Simulation summary

ωB97M-V/SMD//B3LYP-D4 predicts that the aqueous cleavage of the Si-N bond of Si(OH)3-NHSiF3 (a cluster model of silicon nitride) by F⁻ (3 further explicit waters, etchant at 1 mol/L, associative path) (remark: this method missed its lab check) has an electronic energy of the reactant complex relative to the separated reactants of -65.8 kJ/mol, an electronic energy of the first transition state relative to the separated reactants (Si-F forms) of -5.8 kJ/mol, an electronic energy of the intermediate relative to the separated reactants (adduct) of -73.5 kJ/mol, an electronic energy of the second transition state relative to the separated reactants (Si-N breaks) of -9.0 kJ/mol and an electronic energy of the product complex relative to the separated reactants of -71.7 kJ/mol.

transition-state theory on rev-vdW-DF2//r2SCAN+rVV10 gives C6H6 adsorbed on a-Al2O3 with an OH site density of 7.2 sites/nm² (1.11 nm² of surface per supercell) (remark: not checked against measurements; includes a surface proton's move; one patch of a glass that a learned potential made; the slab has a lower form) a Arrhenius activation energy of molecular desorption (250 °C) of 0.45 eV, a log10 of the rate constant of molecular desorption in s⁻¹ (150 °C) of 9.7, a log10 of the rate constant of molecular desorption in s⁻¹ (250 °C) of 10.8, a log10 of the rate constant of molecular desorption in s⁻¹ (350 °C) of 11.5 and a log10 of the rate constant of molecular desorption in s⁻¹ (450 °C) of 11.9.

dielectric-dependent r2SCAN hybrid on r2SCAN geometries gives Hf on Ge's site at the 30° Shockley partial in Ge (space group Fd-3m) (Burgers vector 1/6⟨112⟩, line along ⟨110⟩, glide plane (111), core structure: glide set, with its core atoms paired along the line, one defect per 16.1 Å of line) (remark: the same calculation in r2SCAN missed its lab check in Si; an electronic state is unsure) a binding energy to the dislocation (positive if they attract, charge 0) of 1.02 eV.

optB88-vdW//rev-vdW-DF2 gives Ti(CH3CH(CH3)O)(NH2)(ad) → Ti(NH2)(ad) + CH3CH(CH3)O(ad) on TiN(100) (N/Ti termination) (remark: the same calculation in rev-vdW-DF2 missed its lab check; the saddle has no imaginary mode on a rigid slab) an activation barrier from the adsorbed reactant of 2.20 eV.

B2GP-PLYP-D3(BJ)//ωB97X-D3(BJ) gives gaseous RuMe2 (name: dimethylruthenium) (remark: not checked against measurements; spin-contaminated) a vertical electron affinity of 0.42 eV.

PBEsol predicts that randomly placed interstitial O atoms in Mo (space group Im-3m) (3.0 per 100 lattice sites) has a typical distance from O to the nearest O of 4.76 Å, a typical distance from O to the nearest Mo of 1.96 Å and a typical distance from Mo to the nearest Mo of 2.67 Å.

B2GP-PLYP-D3(BJ)//ωB97X-D3(BJ) predicts that the gas-phase DEA pathway of MnI(CO)5 with MnI(CO)4⁻ as the ionic fragment and CO as the neutral fragment (remark: not checked against measurements; spin-contaminated) has a thermochemical threshold energy at 0 K of -0.69 eV.

DD-r2SCAN predicts that a vacancy of O in wurtzite ZnO (space group P63mc) (net spin 0 μB at charge +2 and 1 μB at charge +1) (remark: one charge is never the lowest (negative U); from an extrapolated curve; such values missed their lab check) has a relaxation energy (charge +1, from the geometry of charge +2) of 1.09 eV and a Huang Rhys factor (charge +1, from the geometry of charge +2) of 59.

PBE0-D3(BJ)//ωB97X-D3(BJ) gives gaseous SiEt2 (name: diethylsilicon) (remark: not checked against measurements) a vertical ionization energy of 7.79 eV, an adiabatic ionization energy of 7.31 eV, a vertical electron affinity of 0.52 eV and an anion vertical detachment energy of 0.71 eV.

rev-vdW-DF2 gives the reaction cyclo[C(CH2CH3)(Si)CHCHCHCH]* → (EtCp)* + Si* on Si-terminated NiSi2(111) (remark: this method missed its lab check) an activation barrier from the adsorbed reactant of 0.85 eV.

RPBE ΔSCF on r2SCAN+rVV10 geometries gives a surface Si atom (bonded to 2 Si and 4 Ti, and to Hf of the adsorbate; level with the adsorbate-free surface's top heavy atom) beside intact adsorbed HfCp(NMe2)3 on clean C54 TiSi2(001) surface (0.64 nm⁻² coverage) (remark: its lab check passed, but had no case like this; the thin slab distorts; the surface is metastable, as it has a lower form; partly dissociated, with a bond stretched by over 18%) a core-level Si 2p3/2 binding energy (from the Fermi level, calibrated to one measured line) of 98.98 eV and a core-level Si 2p3/2 binding-energy shift (relative to the substrate's own line) of -0.10 eV.

r²SCAN gives Cl-for-Ru substitution at the Σ5 (210)[001] symmetric tilt grain boundary in RuAl of CsCl type (substituting on the most open Ru site, one solute atom per 1.19 nm²) (remark: not checked against measurements) a segregation energy from a substitutional site in bulk RuAl (negative if bound) of -1.38 eV.